Simulation summary

Compound  System  Method  Remark  log10 of the rate constant from the adsorbed state in s⁻¹ at 400 °C
a-Al₂O₃ with a surface OH coverage of 7.2 per nm²  reaction MoF6 → MoF5* + F* at a full inhibitor layer of (dimethylamino)trimethylsilane (bound by SiMe3(NMe2) + H* → SiC3H9* + C2H7N; 2.7 per nm²), 1.11 nm² surface unit cell, gas-phase pressure of 10 Pa  transition-state theory on optB88-vdW//r²SCAN+rVV10  not checked against measurements; one patch of a glass that a learned potential made; the slab has a lower form; with estimated vibrations  -7.5